Q: What does PBEsol on HSE06 geometries give for an O vacancy with added NH (charge 0; 0.2 Å into the amorphous Si4O5N2 from the interface; nearest its centre are H at 0.5 Å, N at 0.5 Å and Si at 1.9 Å) in a stack of Si4O5N2 on Si(001) (remark: atoms' shifts narrowly missed their lab check; one small model of the interface)?
A: The defect-induced O 1s core-level binding-energy shift without final-state effects, for an individual atom 3.0 Å from the defect centre is 0.03 eV, the defect-induced O 1s core-level binding-energy shift without final-state effects, for an individual atom 3.1 Å from the defect centre is 0.03 eV, the initial-state ΔBE(Si 2p) due to the defect (avg. of 3 atoms, 3.3 Å from defect center) is 0.11 eV, the defect-induced O 1s core-level binding-energy shift without final-state effects, for an individual atom 3.3 Å from the defect centre is 0.07 eV, the defect-induced Si 2p core-level binding-energy shift without final-state effects, for an individual atom 3.5 Å from the defect centre is -0.01 eV and the defect-induced O 1s core-level binding-energy shift without final-state effects, for an individual atom 3.6 Å from the defect centre is 0.05 eV.

Task: estimate the HSE06-D3(BJ)//r²SCAN+rVV10 result for a neutral In atom on Ga's site in clean GaAs(001)-c(4×4)β, strained by +3.0% in its plane (1.35 nm² cell) (remark: r2SCAN+rVV10 missed its lab check).
Answer: segregation energy from the ninth to the third atomic layer (negative if favorable) -0.26 eV, segregation energy from the ninth to the fifth atomic layer (negative if favourable) -0.05 eV and segregation energy E(atomic layer 7) − E(atomic layer 9) -0.06 eV

Task: estimate the harmonic transition-state theory on RPBE//rev-vdW-DF2 result for the reaction Ru(C6H6)(tmm)* → Ru(CH2C(CH)CH2)(C6H6)* + H* on Ru(0001) precovered with 7.5 NH per nm² (1.59 nm² cell, tmm: trimethylenemethane) (remark: the layer has a lower arrangement that the search missed; may be too fast, as any rise to the separated fragments isn't counted; the reactant is unbound in this method, so this means little).
Answer: base-10 logarithm of the forward reaction rate constant in s⁻¹ at 200 °C 8.4, base-10 logarithm of the forward reaction rate constant in s⁻¹ at 300 °C 9.1 and base-10 logarithm of the forward reaction rate constant in s⁻¹ at 400 °C 9.7

Q: What does r²SCAN give for a fluorine substitutional on oxygen paired with a zirconium substitutional on hafnium in monoclinic HfO2 in P2_1/c, No. 14 (charge +1, on the O site with 3 Hf at 2.04 to 2.14 Å) (remark: such values missed their lab check, which had only other elements; the frozen core may make Hf's shifts 10 to 20% too large)?
A: The Hf 4f initial-state CLS (binding-energy scale, perfect-crystal reference) of one atom at a distance of 2.7 Å from the defect centre is 0.41 eV and the Hf 4f initial-state CLS (binding-energy scale, perfect-crystal reference) of one atom at a distance of 2.8 Å from the defect centre is 0.51 eV.

Q: What does harmonic transition-state theory on optB88-vdW//rev-vdW-DF2 give for the elementary step Rh(CH2CHCH2)3* → Rh(CH2CHCH2)2(CH2CHCH)* + H* on CO-covered Rh(211) with 7.3 preadsorbed CO per nm² (1.78 nm² cell) (remark: the same calculation in rev-vdW-DF2 missed its lab check on clean surfaces' barriers; the barrier may be too high, as the path starts above the reactants' lowest state; any barrier to entering the layer is left out; may be too fast, as any rise to the separated fragments isn't counted)?
A: The base-10 logarithm of the reaction probability per incident gas molecule at 300 °C, if not blocked by the layer is 0.0.

Task: estimate the r²SCAN-D4//ωB97X-D3(BJ) result for the gas-phase dissociation AsMe2(OtBu) → AsMe(OtBu) + CH3 (remark: not checked against measurements).
Answer: dissociation energy at 0 K 2.45 eV

Q: What does LAK on r²SCAN geometries give for an In atom (bonded to 5 O; 3.25 Å from the defect) at an O vacancy holding one H (charge -1; as H on metal; the missing O was bonded to 1 Ga and 3 Zn; nearest metals Zn at 1.6 Å, Zn at 1.8 Å, Ga at 1.9 Å, Zn at 2.0 Å and In at 3.4 Å) in amorphous InGaZnO4 (remark: such values missed their lab check, which had only other elements; a learned potential made the glass; metals trap two of the electrons, and in HSE06 such forms are almost never as stable as charge +1)?
A: The ¹¹⁵In C_Q is -225 MHz.

Task: estimate the HSE06 result for monoclinic (P21/c) Hf0.5Zr0.5O2 with Y on 6.25% of cation sites and H on 3.12% of anion sites (stress-free, one quasi-random Hf15Zr15Y2O62H2 cell) (remark: not checked against measurements).
Answer: calculated band gap (counting any defect levels) 5.5 eV